First-principles data

PBE0-D3(BJ) run on gas-phase reaction HfBr4 + H2S → HfBr3(SH) + HBr (remark: not checked against measurements) finished: heat of reaction at 298 K (ΔH, negative if exothermic) = 62.0 kJ mol⁻¹, ΔrS(298 K, 1 bar) = 22 J/(mol K)
r2SCAN-D4//PBE0-D3(BJ) run on gas-phase reaction GeEt4 + NH3 → GeEt3(NH2) + C2H6 (remark: not checked against measurements) finished: heat of reaction at 298 K (ΔH, negative if exothermic) = -26.4 kJ mol⁻¹
CCSD(T)//PBE0-D3(BJ) run on gas-phase reaction cyclo[CH2CHCHCH2CHCHCHCH] → cyclo[CCCH2CHCHCH2CHCH] + H2 (remark: not checked against measurements) finished: ΔH_rxn at 298 K = 216.6 kJ mol⁻¹
CCSD(T)//PBE0-D3(BJ) run on gas-phase reaction TiEt(OMe)3 → TiH(OMe)3 + C2H4 (remark: not checked against measurements) finished: heat of reaction at 298 K (ΔH, negative if exothermic) = 123.1 kJ mol⁻¹
PBE0-D3(BJ) run on gas-phase reaction CoF2 + H2 → CoHF + HF (remark: not checked against measurements) finished: heat of reaction at 298 K (ΔH, negative if exothermic) = 94.7 kJ mol⁻¹, ΔrS(298 K, 1 bar) = 25 J/(mol K)
CCSD(T)//PBE0-D3(BJ) run on gas-phase reaction MgEt2 + NH3 → MgEt(NH2) + C2H6 (remark: not checked against measurements) finished: heat of reaction at 298 K (ΔH, negative if exothermic) = -94.0 kJ mol⁻¹
r2SCAN+rVV10//PBE0-D3(BJ) run on gas-phase reaction Hhfac → hfac + H, Hhfac: hexafluoroacetylacetone (enol), hfac: hexafluoroacetylacetonate (remark: not checked against measurements) finished: ΔH_rxn at 298 K = 408.5 kJ mol⁻¹
ωB97M(2)//PBE0-D3(BJ) run on gas-phase reaction Al(iPr-amd)I2 → AlI2 + iPr-amd, iPr-amd: N,N'-diisopropylacetamidinate (remark: not checked against measurements) finished: ΔH_rxn at 298 K = 520.2 kJ mol⁻¹
ωB97M-V//PBE0-D3(BJ) run on gas-phase reaction BH2(NEtMe) → BH3 + MeN=CHMe (remark: not checked against measurements) finished: heat of reaction at 298 K (ΔH, negative if exothermic) = 238.7 kJ mol⁻¹, Gibbs free energy of reaction at 298 K and 1 bar = 194 kJ mol⁻¹, Gibbs free energy of reaction at 500 K and 1 bar = 162 kJ mol⁻¹, Gibbs free energy of reaction at 700 K and 1 bar = 130 kJ mol⁻¹
CCSD(T)//PBE0-D3(BJ) run on gas-phase reaction AlH(CH3)Cl → Al(CH3) + HCl (remark: the same calculation in ωB97M-V missed its lab check) finished: ΔH_rxn at 298 K = 268.4 kJ mol⁻¹
PBE0-D3(BJ)//ωB97X-D3(BJ) run on the gas-phase ligand exchange SiF4 + AlH3 → SiHF3 + AlH2F (remark: not checked against measurements) finished: heat of reaction ΔH at 298 K = -44.4 kJ mol⁻¹
ωB97M(2)//PBE0-D3(BJ) run on gas-phase reaction Si3H8 → SiH3SiH + SiH4 finished: ΔH_rxn at 298 K = 223.4 kJ mol⁻¹
r2SCAN-D4//PBE0-D3(BJ) run on gas-phase reaction SiCl3(NEtMe) → SiCl3(NHMe) + C2H4 (remark: not checked against measurements) finished: heat of reaction at 298 K (ΔH, negative if exothermic) = 80.4 kJ mol⁻¹
r2SCAN-D4//ωB97X-D3(BJ) run on vapor-phase ligand metathesis of Rh(CH₂CHCH₂)(CO)₂ with AlH₃ giving RhH(CO)₂ and AlH₂(CH₂CHCH₂) (remark: not checked against measurements) finished: heat of reaction ΔH at 298 K = 92.7 kJ mol⁻¹
ωB97M-V//ωB97X-D3(BJ) run on gas-phase insertion pathway from Ti(CH₃)Cl₃ + SiH₂ to Ti(SiH₂CH₃)Cl₃ (remark: this method missed its lab check on transition metals' reaction enthalpies) finished: heat of reaction ΔH at 298 K = -225.2 kJ mol⁻¹, reaction Gibbs free energy (T = 100 °C, p = 1 bar) = -169.1 kJ mol⁻¹, reaction Gibbs free energy (T = 200 °C, p = 1 bar) = -152.8 kJ mol⁻¹, reaction Gibbs free energy (T = 300 °C, p = 1 bar) = -136.4 kJ mol⁻¹, reaction Gibbs free energy (T = 400 °C, p = 1 bar) = -119.9 kJ mol⁻¹
ωB97M(2)//PBE0-D3(BJ) run on gas-phase reaction CH3CHNC(CH3)NC(CH2)CH3 → CH3CHNCNC(CH2)CH3 + CH3 (remark: not checked against measurements) finished: ΔH_rxn at 298 K = 348.7 kJ mol⁻¹
CCSD(T)//PBE0-D3(BJ) run on gas-phase reaction Nb(CH3)3Cl2 → Nb(CH2)(CH3)Cl2 + CH4 (remark: not checked against measurements) finished: ΔH_rxn at 298 K = 21.1 kJ mol⁻¹
r2SCAN-D4//PBE0-D3(BJ) run on gas-phase reaction AlMe2(NHtBu) → AlMe2(NH2) + Me2C=CH2 (remark: not checked against measurements) finished: heat of reaction at 298 K (ΔH, negative if exothermic) = 56.5 kJ mol⁻¹
r2SCAN+rVV10//PBE0-D3(BJ) run on the gas-phase reaction IrF3 → IrF2 + F (remark: not checked against measurements) finished: ΔH_rxn at 298 K = 328.4 kJ mol⁻¹
RPBE//PBE0-D3(BJ) run on gas-phase reaction Al(N(CH3)2)F2 → Al(CH3N)F2 + CH3 (remark: not checked against measurements) finished: ΔH_rxn at 298 K = 327.6 kJ mol⁻¹
r2SCAN-D4//PBE0-D3(BJ) run on gas-phase reaction MnCp2 + NH3 → MnCp(NH2) + CpH (remark: not checked against measurements; a ground state's spin is unsure) finished: heat of reaction at 298 K (ΔH, negative if exothermic) = 72.7 kJ mol⁻¹
optB88-vdW//PBE0-D3(BJ) run on the gas-phase reaction SiH3Br → SiHBr + H2 (remark: not checked against measurements) finished: ΔH_rxn at 298 K = 173.3 kJ mol⁻¹
PW6B95-D3(BJ)//ωB97X-D3(BJ) run on the gas-phase addition MoO2I2 + H2 → MoH(O)(OH)I2 (remark: not checked against measurements) finished: heat of reaction ΔH at 298 K = 32.0 kJ mol⁻¹
ωB97M-V//PBE0-D3(BJ) run on the gas-phase reaction P(NMe2)3 + NH3 → P(NH2)(NMe2)2 + HNMe2 (remark: not checked against measurements) finished: heat of reaction at 298 K (ΔH, negative if exothermic) = 12.0 kJ mol⁻¹, Gibbs free energy of reaction at 298 K and 1 bar = 5 kJ mol⁻¹, Gibbs free energy of reaction at 500 K and 1 bar = -1 kJ mol⁻¹, Gibbs free energy of reaction at 700 K and 1 bar = -6 kJ mol⁻¹
PBE0-D3(BJ) run on the gas-phase reaction SiH2I2 + NH3 → SiHI2(NH2) + H2 finished: heat of reaction at 298 K (ΔH, negative if exothermic) = -47.0 kJ mol⁻¹, ΔrS(298 K, 1 bar) = -16 J/(mol K)
ωB97M-V//PBE0-D3(BJ) run on gas-phase reaction Ge(OEt)2 → GeH(OEt) + MeCHO (remark: not checked against measurements) finished: heat of reaction at 298 K (ΔH, negative if exothermic) = 168.3 kJ mol⁻¹, Gibbs free energy of reaction at 298 K and 1 bar = 116 kJ mol⁻¹, Gibbs free energy of reaction at 500 K and 1 bar = 79 kJ mol⁻¹, Gibbs free energy of reaction at 700 K and 1 bar = 41 kJ mol⁻¹
CCSD(T)//PBE0-D3(BJ) run on the gas-phase reaction Al(NEtMe)3 → AlH(NEtMe)2 + MeN=CHMe (remark: not checked against measurements) finished: heat of reaction at 298 K (ΔH, negative if exothermic) = 143.3 kJ mol⁻¹
ωB97M-V//PBE0-D3(BJ) run on the gas-phase reaction Sc(OEt)3 → ScH(OEt)2 + MeCHO (remark: not checked against measurements) finished: heat of reaction at 298 K (ΔH, negative if exothermic) = 235.7 kJ mol⁻¹, Gibbs free energy of reaction at 298 K and 1 bar = 192 kJ mol⁻¹, Gibbs free energy of reaction at 500 K and 1 bar = 158 kJ mol⁻¹, Gibbs free energy of reaction at 700 K and 1 bar = 125 kJ mol⁻¹
ωB97M-V//ωB97X-D3(BJ) run on the gas-phase silylation MoO2F2 + SiH4 → MoO2(SiH3)F + HF (remark: not checked against measurements; a species has a lower, rearranged form) finished: heat of reaction ΔH at 298 K = 110.4 kJ mol⁻¹, reaction Gibbs free energy (T = 100 °C, p = 1 bar) = 104.2 kJ mol⁻¹, reaction Gibbs free energy (T = 200 °C, p = 1 bar) = 102.4 kJ mol⁻¹, reaction Gibbs free energy (T = 300 °C, p = 1 bar) = 100.5 kJ mol⁻¹, reaction Gibbs free energy (T = 400 °C, p = 1 bar) = 98.4 kJ mol⁻¹
PBE0-D3(BJ) run on gas-phase reaction CH3NHCH2CH2N(CH3)CH3 → CH3N(CH3)CH2CH2NCH2 + H2 (remark: not checked against measurements) finished: ΔH_rxn at 298 K = 114.7 kJ mol⁻¹, entropy change of the reaction at 298 K and 1 bar = 118 J/(mol K)
PW6B95-D3(BJ)//ωB97X-D3(BJ) run on gas-phase insertion Pt(MeCp)(CH3)3 + SiH2 → Pt(SiH2CH3)(MeCp)(CH3)2 (remark: the same calculation in ωB97M-V missed its lab check on transition metals' reaction enthalpies) finished: heat of reaction ΔH at 298 K = -353.6 kJ mol⁻¹
PBE0-D3(BJ) run on gas-phase reaction CH3NH2 → CH2NH + H2 (remark: not checked against measurements) finished: ΔH_rxn at 298 K = 130.2 kJ mol⁻¹, entropy change of the reaction at 298 K and 1 bar = 117 J/(mol K)